Computed values

At the hybrid DFT (HSE06) level, NiGe [P213] (remark: without LO-TO splitting) shows a highest phonon wavenumber at q = 0 (without LO–TO splitting) of 252 1/cm. At the DFT (r2SCAN) level, orthorhombic ordered In0.25Al0.75As0.25P0.75 [Amm2] (remark: without LO-TO splitting) shows a highest phonon wavenumber at q = 0 (without LO–TO splitting) of 416 1/cm. According to DFT (PBEsol), orthorhombic cadmium(II) oxide [Cmc21] has an a-axis length of 3.640 Å, a unit cell dimension b of 6.298 Å, a lattice parameter c of 5.686 Å, a crystal density of 6.544 g/cm³, an average nearest-neighbour interatomic distance of 2.192 Å and a mean bond length at the O site for 4-fold coordination of 2.198 Å. In the lab, CdO (Fm-3m) shows a density of 8.15 g/cm³ (293 K, crystalline). According to DFT (PBEsol), rhombohedral ordered Sn0.25Ge0.75 [R-3m] (+3% uniaxial strain along [11-20]) has an average volume per atom of 26.1 Å3/atom. According to HSE12s, monoclinic ordered MgSb1.5As0.5 [C2] has a Hill-averaged shear modulus GH of 17.13 GPa, an E_VRH of 43.97 GPa, a highest phonon frequency at q = 0 for the cell used in the calculation of 267.4 1/cm, a ΔE_mix vs. I4122 MgAs2 and I4122 MgSb2 of 7.142 meV atom⁻¹, a Poisson's ratio νH in the Hill approximation of 0.283 and a longitudinal wave speed cL in a polycrystal of 3.494 km/s. At the r²SCAN+D3(BJ)-ATM level, rhombohedral double perovskite Ba2BiO6Ta shows an average volume per atom of 15.7 Å3/atom. According to MACE-MPA-0 (machine-learned potential), rhombohedral BGa2InSb4 [R3m] (remark: without LO-TO splitting) has a highest phonon wavenumber at q = 0 (without LO–TO splitting) of 466 1/cm. At the hybrid DFT (HSE06) level, trigonal AuPd2Sn2 [P3m1] shows a density of states N(E) averaged over approximately EF ± 0.2 eV of 0.277 states/eV per atom.